First-principles data

ωB97M-V/SMD//B3LYP-D4 predicts that the aqueous-phase reaction of HF with Si(OH)3-SiH3 (Si cluster model) that breaks the Si-Si bond (no further explicit waters, etchant at 1 mol/L, an alternative to the lowest path found, dissociative path) (remark: this method missed its lab check) has a Gibbs energy barrier at 25 °C (largest rise from the reactants or any minimum reached first) of 177.3 kJ/mol.
ωB97M-V/SMD//B3LYP-D4 predicts that the aqueous oxidation of the Ge-Si bond of Ge(GeH3)(SiH3)(OH)-SiH3 (a cluster model of SiGe) by H2O2 (3 further explicit waters, etchant at 1 mol/L, an alternative to the lowest path found, multistep oxidation) (remark: this method missed its lab check; rough, as a constrained structure stands in for a saddle; ωB97M-V's barriers for Ge and SiGe are far above those from measured etch rates) has a Gibbs energy barrier at 25 °C (largest rise from the reactants or any minimum reached first) of 92.5 kJ/mol.
LC-ωPBE-D3(BJ)/SMD//B3LYP-D4 gives the oxidative attack of Br2 on the Ga–As bond of the Ga(OH)2(H2O)–AsH2 cluster model of GaAs in water (3 extra explicit H2O, [etchant] = 1 M, multistep oxidation pathway) (remark: this method missed its lab check; rough, as its top isn't a saddle; the metal has fewer neighbors than in many solids, so may react far more easily than its film; the metal may hold too few waters; ωB97M-V's barriers on metals are below measured ones) a Gibbs energy barrier at 25 °C (largest rise from the reactants or any minimum reached first) of 14.3 kJ/mol and a log10 of the Eyring rate per bond in s⁻¹ (25 °C, 1 mol/L of etchant) of 10.3.
ωB97M-V/C-PCM//B3LYP-D4 gives hydrolysis of the Ge–S bond in the GeS2 cluster model GeH2(OH)-SGeH3 by H2O in aqueous solution (model with 3 extra explicit waters, reacting associatively in pure water) (remark: this method missed its lab check; rough, as its top isn't a saddle) a Gibbs energy barrier at 25 °C (largest rise from the reactants or any minimum reached first) of 98.8 kJ/mol and a log10 of the Eyring rate per bond in s⁻¹ (25 °C, in pure water) of -4.5.
DLPNO-CCSD(T)/CBS//B3LYP-D4 plus ωB97M-V/SMD solvation gives HCl attack on a Si(OH)F2-OSiH3 cluster representing SiO2 with Si–O bond rupture in aqueous medium (3 more waters included explicitly, 1 mol dm⁻³ etchant with its components already associated, proceeds associatively) (remark: this method missed its lab check) a Gibbs energy barrier at 25 °C (largest rise from the reactants or any minimum reached first) of 84.5 kJ/mol and a log10 of the Eyring rate per bond in s⁻¹ (25 °C, 1 mol/L of preassociated etchant) of -2.0.
ωB97M-V/C-PCM//B3LYP-D4 predicts that the aqueous cleavage of the Si-N bond of Si(NH2)3-NHSiF3 (a cluster model of silicon nitride) by acid hydrolysis with H3O⁺ (3 further explicit waters, etchant at 1 mol/L, associative path) (remark: this method missed its lab check; probably overstates the barrier, as another protonated group would leave first; ωB97M-V's Si-N barriers are far below those from measured etch rates) has a Gibbs energy barrier at 25 °C (largest rise from the reactants or any minimum reached first) of 108.2 kJ/mol and a log10 of the Eyring rate per bond in s⁻¹ (25 °C, 1 mol/L of etchant) of -6.2.
PBE0-D3(BJ)/SMD//B3LYP-D4 gives aqueous-phase Si–O bond scission in the SiO2 cluster model Si(OSiH3)3-OH by HF in the presence of HCl (3 more waters included explicitly, 1 mol dm⁻³ etchant with its components already associated, proceeds associatively) (remark: this method missed its lab check) a Gibbs energy barrier at 25 °C (largest rise from the reactants or any minimum reached first) of 70.0 kJ/mol and a log10 of the Eyring rate per bond in s⁻¹ (25 °C, 1 mol/L of preassociated etchant) of 0.5.
PBE0-D3(BJ)/SMD//B3LYP-D4 gives the aqueous oxidation of the Si-Si bond of SiH2-SiH2 in the ring SiH2(SiH2)3 (a cluster model of amorphous silicon) by peracetic acid (3 extra explicit H2O, [etchant] = 1 M, multistep oxidation pathway) (remark: this method missed its lab check) a Gibbs energy barrier at 25 °C (largest rise from the reactants or any minimum reached first) of 80.6 kJ/mol and a log10 of the Eyring rate per bond in s⁻¹ (25 °C, 1 mol/L of etchant) of -1.3.
r2SCAN-D4/SMD//B3LYP-D4 gives the aqueous cleavage of the Si-H bond of Si(SiH3)3-H (a cluster model of silicon) by HF with H3O⁺ (with 3 extra waters treated explicitly, 1 mol L⁻¹ preassembled etchant, direct pathway involving no adduct) (remark: this method missed its lab check) a Gibbs energy barrier at 25 °C (largest rise from the reactants or any minimum reached first) of 105.1 kJ/mol and a log10 of the Eyring rate per bond in s⁻¹ (25 °C, 1 mol/L of preassociated etchant) of -5.6.
LC-ωPBE-D3(BJ)/SMD//B3LYP-D4 gives HBr attack on an Al(OH)2(H2O)-SbH2 cluster representing AlSb with Al–Sb bond rupture in aqueous medium (3 extra waters included explicitly, relative to the preassociated etchant at 1 M, direct path without adduct, other than the lowest found) (remark: this method missed its lab check; the metal has fewer neighbors than in many solids, so may react far more easily than its film; the metal may hold too few waters; ωB97M-V's barriers on metals are below measured ones) a Gibbs energy barrier at 25 °C (largest rise from the reactants or any minimum reached first) of 46.4 kJ/mol.
ωB97M-V/SMD//B3LYP-D4 gives the aqueous cleavage of the Si-O bond of SiF2-O in the ring SiF2O(SiH2O)4 (a cluster model of SiO2) by HF (explicit solvation by 3 further H2O, 1 mol dm⁻³ etchant, associative mechanism as an alternative to the lowest route found) (remark: this method missed its lab check) a Gibbs energy barrier at 25 °C (largest rise from the reactants or any minimum reached first) of 42.2 kJ/mol.
ωB97M-V/C-PCM//B3LYP-D4 predicts that the reaction of the WO3 model cluster WO2(OH)-OWO2OH with HF2⁻ and NH4⁺ in water that breaks the W–O bond (pathway with the new ligand coordinating to the metal first, 3 additional explicit waters, preformed etchant complex at 1 mol/L) (remark: this method missed its lab check; the metal has fewer neighbors than in many solids, so may react far more easily than its film; the metal may hold too few waters; ωB97M-V's barriers on metals are below measured ones; forms with a further bridge, which can be much lower, were left out) has a Gibbs energy barrier at 25 °C (largest rise from the reactants or any minimum reached first) of 63.2 kJ/mol and a log10 of the Eyring rate per bond in s⁻¹ (25 °C, 1 mol/L of preassociated etchant) of 1.7.
LC-ωPBE-D3(BJ)/SMD//B3LYP-D4 gives Si–N bond cleavage in SiH2(NH2)–NHSiH3 (cluster model of H-rich nitride or polysilazane) by HF in aqueous solution (3 additional explicit water molecules, 1 M etchant, associative mechanism) (remark: this method missed its lab check; probably overstates the barrier, as another protonated group would leave first; ωB97M-V's Si-N barriers are far below those from measured etch rates) a Gibbs energy barrier at 25 °C (largest rise from the reactants or any minimum reached first) of 58.4 kJ/mol and a log10 of the Eyring rate per bond in s⁻¹ (25 °C, 1 mol/L of etchant) of 2.6.
LC-ωPBE-D3(BJ)/SMD//B3LYP-D4 predicts that the aqueous cleavage of the Si-O bond of Si(OSiH3)2(CH3)-OSiH3 (a cluster model of a low-k organosilicate) by NH3 (3 further explicit waters, etchant at 1 mol/L, associative path) (remark: this method missed its lab check) has a Gibbs energy barrier at 25 °C (largest rise from the reactants or any minimum reached first) of 134.0 kJ/mol and a log10 of the Eyring rate per bond in s⁻¹ (25 °C, 1 mol/L of etchant) of -10.7.
r2SCAN-D4/SMD//B3LYP-D4 predicts that Si–Si bond cleavage by HF in water at the (100)-like Si(OH)F-Si edge site of the H-terminated Si10 cage cluster (3 additional explicit water molecules, 1 M etchant, associative mechanism) (remark: this method missed its lab check) has a Gibbs energy barrier at 25 °C (largest rise from the reactants or any minimum reached first) of 53.0 kJ/mol and a log10 of the Eyring rate per bond in s⁻¹ (25 °C, 1 mol/L of etchant) of 3.5.
PBE0-D3(BJ)/SMD//B3LYP-D4 predicts that the aqueous cleavage of the Si-O bond of Si(CH2Cl)(OH)2-OSiH3 (a cluster model of a low-k film or a silane's monolayer) by HF (3 additional explicit water molecules, 1 M etchant, associative mechanism) (remark: this method missed its lab check) has a Gibbs energy barrier at 25 °C (largest rise from the reactants or any minimum reached first) of 55.7 kJ/mol and a log10 of the Eyring rate per bond in s⁻¹ (25 °C, 1 mol/L of etchant) of 3.0.
LC-ωPBE-D3(BJ)/SMD//B3LYP-D4 predicts that the reaction Sn(OH)3-OSn(OH)3 + HO2⁻ (aq, Sn-O cleavage, anion O-O bond kept, SnO2 cluster model) (3 additional explicit waters, etchant concentration 1 mol/L, via initial coordination of the entering group to the metal) (remark: this method missed its lab check; the metal has fewer neighbors than in many solids, so may react far more easily than its film; the metal may hold too few waters; ωB97M-V's barriers on metals are below measured ones; forms with a further bridge, which can be much lower, were left out) has a Gibbs energy barrier at 25 °C (largest rise from the reactants or any minimum reached first) of 36.9 kJ/mol and a log10 of the Eyring rate per bond in s⁻¹ (25 °C, 1 mol/L of etchant) of 6.3.
DLPNO-CCSD(T)/CBS//B3LYP-D4 plus ωB97M-V/SMD solvation gives the aqueous cleavage of the Si-N bond of Si(OH)3-NHSiH3 (a cluster model of silicon nitride) by F⁻ (no further explicit waters, etchant at 1 mol/L, an alternative to the lowest path found, associative path) (remark: this method missed its lab check; with so few waters the separated reactants lie too high, so the etchant seems too reactive; ωB97M-V's Si-N barriers are far below those from measured etch rates) a Gibbs energy barrier at 25 °C (largest rise from the reactants or any minimum reached first) of 109.6 kJ/mol.
LC-ωPBE-D3(BJ)/SMD//B3LYP-D4 gives HF attack on the germanium model cluster GeH(GeH3)(OH)-GeH3 with Ge–Ge bond rupture in aqueous solution (3 extra explicit H2O, [etchant] = 1 M, direct, adduct-free alternative to the lowest pathway found) (remark: this method missed its lab check; ωB97M-V's barriers for Ge and SiGe are far above those from measured etch rates) a Gibbs energy barrier at 25 °C (largest rise from the reactants or any minimum reached first) of 155.5 kJ/mol.
ωB97M-V/C-PCM//B3LYP-D4 predicts that hydrolysis of the Ge–Si bond in the SiGe cluster model Ge(SiH3)F2-SiH3 by H2O in aqueous solution (+3 explicit H2O, pure H2O, direct, no adduct) (remark: this method missed its lab check; ωB97M-V's barriers for Ge and SiGe are far above those from measured etch rates) has a Gibbs energy barrier at 25 °C (largest rise from the reactants or any minimum reached first) of 172.1 kJ/mol and a log10 of the Eyring rate per bond in s⁻¹ (25 °C, in pure water) of -17.4.
r2SCAN-D4/SMD//B3LYP-D4 gives the aqueous cleavage of the Si-C bond of Si(CH2SiH3)2F-CH2SiH3 (a cluster model of SiC or SiCO) by F⁻ (3 further explicit waters, etchant at 1 mol/L, associative path) (remark: this method missed its lab check) a Gibbs energy barrier at 25 °C (largest rise from the reactants or any minimum reached first) of 150.6 kJ/mol and a log10 of the Eyring rate per bond in s⁻¹ (25 °C, 1 mol/L of etchant) of -13.6.
ωB97M-V/C-PCM//B3LYP-D4 predicts that wet-chemical oxidation by aqueous HO2⁻ of the Ge-H bond in Ge(GeH3)(OH)2-H (cluster model for germanium) (3 additional explicit water molecules, 1 M etchant, single-step oxidation, alternative to the lowest pathway found) (remark: this method missed its lab check; probably too high, as this functional overestimates saddles with a long O-O bond; ωB97M-V's barriers for Ge and SiGe are far above those from measured etch rates) has a Gibbs energy barrier at 25 °C (largest rise from the reactants or any minimum reached first) of 124.8 kJ/mol.
r2SCAN-D4/SMD//B3LYP-D4 predicts that OH⁻-induced splitting of WO2(OH)-OWO2OH (WO3 model cluster) at its W–O bond under aqueous conditions (no further explicit waters, etchant at 1 mol/L, hydrolysis) (remark: this method missed its lab check; the metal has fewer neighbors than in many solids, so may react far more easily than its film; the metal may hold too few waters; with so few waters the separated reactants lie too high, so the etchant seems too reactive; ωB97M-V's barriers on metals are below measured ones; forms with a further bridge, which can be much lower, were left out) has a Gibbs energy barrier at 25 °C (largest rise from the reactants or any minimum reached first) of 18.4 kJ/mol and a log10 of the Eyring rate per bond in s⁻¹ (25 °C, 1 mol/L of etchant) of 9.6.
r2SCAN-D4/SMD//B3LYP-D4 predicts that the reaction of Si(OH)3–OSi(OH)F2 (model compound for SiO2) with HF and the H3O⁺ ion that cleaves the Si–O linkage in water (3 more waters included explicitly, 1 mol dm⁻³ etchant with its components already associated, proceeds associatively) (remark: this method missed its lab check) has a Gibbs energy barrier at 25 °C (largest rise from the reactants or any minimum reached first) of 53.0 kJ/mol and a log10 of the Eyring rate per bond in s⁻¹ (25 °C, 1 mol/L of preassociated etchant) of 3.5.
PBE0-D3(BJ)/SMD//B3LYP-D4 predicts that the cleavage of the Si–N bond of the silicon nitride cluster model Si(NH2)3-NH2 by H3PO4 in aqueous solution (explicit solvation by 3 further H2O, 1 mol dm⁻³ etchant, associative mechanism as an alternative to the lowest route found) (remark: this method missed its lab check; ωB97M-V's Si-N barriers are far below those from measured etch rates) has a Gibbs energy barrier at 25 °C (largest rise from the reactants or any minimum reached first) of 45.2 kJ/mol.
LC-ωPBE-D3(BJ)/SMD//B3LYP-D4 gives Si–N bond cleavage in Si(NH2)(OH)2-NHSiH3 (silicon nitride cluster model) via acid hydrolysis with aqueous H3O⁺ (3 additional explicit water molecules, 1 M etchant, associative mechanism) (remark: this method missed its lab check; ωB97M-V's Si-N barriers are far below those from measured etch rates) a Gibbs energy barrier at 25 °C (largest rise from the reactants or any minimum reached first) of 19.4 kJ/mol and a log10 of the Eyring rate per bond in s⁻¹ (25 °C, 1 mol/L of etchant) of 9.4.
ωB97M-V/SMD//B3LYP-D4 gives aqueous Zr–N bond cleavage by H2O2 (O–O bond intact) in the Zr(OH)3-NHZr(OH)3 cluster model of an oxidized zirconium nitride surface (3 additional explicit waters, etchant concentration 1 mol/L, via initial coordination of the entering group to the metal) (remark: this method missed its lab check; the metal has fewer neighbors than in many solids, so may react far more easily than its film; the metal may hold too few waters; ωB97M-V's barriers on metals are below measured ones; forms with a further bridge, which can be much lower, were left out) a Gibbs energy barrier at 25 °C (largest rise from the reactants or any minimum reached first) of 56.6 kJ/mol and a log10 of the Eyring rate per bond in s⁻¹ (25 °C, 1 mol/L of etchant) of 2.9.
DLPNO-CCSD(T)/CBS//B3LYP-D4 plus ωB97M-V/SMD solvation gives the aqueous cleavage of the P-O bond of [PH(O)2-OCH2CH3]⁻ by OH⁻ (3 additional explicit water molecules, 1 M etchant, associative mechanism) (remark: this method missed its lab check; continuum solvation is poor at so high a charge) a Gibbs energy barrier at 25 °C (largest rise from the reactants or any minimum reached first) of 125.7 kJ/mol and a log10 of the Eyring rate per bond in s⁻¹ (25 °C, 1 mol/L of etchant) of -9.2.
ωB97M-V/C-PCM//B3LYP-D4 gives Si–Cl scission by aqueous OH⁻ in Si(OSiH3)(OH)2-Cl (cluster model for residual chlorine in SiO2) (microsolvated by 3 additional H2O, c(etchant) = 1 mol/L, direct path without an adduct) (remark: this method missed its lab check) a Gibbs energy barrier at 25 °C (largest rise from the reactants or any minimum reached first) of 44.6 kJ/mol and a log10 of the Eyring rate per bond in s⁻¹ (25 °C, 1 mol/L of etchant) of 5.0.
ωB97M-V/C-PCM//B3LYP-D4 gives F⁻ attack on a Ge(GeH3)(SiH3)(OH)-SiH3 cluster representing SiGe with Ge–Si bond rupture in aqueous medium (microsolvated by 3 additional H2O, c(etchant) = 1 mol/L, direct path without an adduct) (remark: this method missed its lab check; rough, as its top isn't a saddle; ωB97M-V's barriers for Ge and SiGe are far above those from measured etch rates) a Gibbs energy barrier at 25 °C (largest rise from the reactants or any minimum reached first) of 138.4 kJ/mol and a log10 of the Eyring rate per bond in s⁻¹ (25 °C, 1 mol/L of etchant) of -11.5.
r2SCAN-D4/SMD//B3LYP-D4 predicts that the aqueous cleavage of the Si-H bond of Si(SiH3)(NH2)(OH)-H (a cluster model of silicon with nitrogen) by HF2⁻ (3 additional explicit water molecules, 1 M etchant, associative mechanism) (remark: this method missed its lab check; probably overstates the barrier, as another protonated group would leave first) has a Gibbs energy barrier at 25 °C (largest rise from the reactants or any minimum reached first) of 76.4 kJ/mol and a log10 of the Eyring rate per bond in s⁻¹ (25 °C, 1 mol/L of etchant) of -0.6.
ωB97M-V/SMD//B3LYP-D4 gives the aqueous cleavage of the Si-H bond of Si-H at a corner of a ten-atom cage cut from silicon and capped with H, as on a (111) face (a cluster model of silicon) by HF2⁻ (3 additional explicit water molecules, 1 M etchant, associative mechanism) (remark: this method missed its lab check) a Gibbs energy barrier at 25 °C (largest rise from the reactants or any minimum reached first) of 123.5 kJ/mol, a log10 of the Eyring rate per bond in s⁻¹ (25 °C, 1 mol/L of etchant) of -8.8 and a log10 of the second-order Eyring rate constant per bond in L mol⁻¹ s⁻¹ (25 °C, dilute limit) of -8.8.